crystal & space group & method & bulk modulus [GPa] \\
\hline
SbP3 & R3 & hybrid DFT (HSE06) & 36 \\
Ba1 I2 Mg1 S2 Sr1 & I4mm, tetragonal & MACE-MPA-0 (machine-learned potential) & 33 \\
Au1 Br1 Ca2 O2 & R$\bar{3}$m, rhombohedral & MACE-MPA-0 (machine-learned potential) & 57 \\
Nb2PtAl3 & R-3m & DFT (r2SCAN) & 181 \\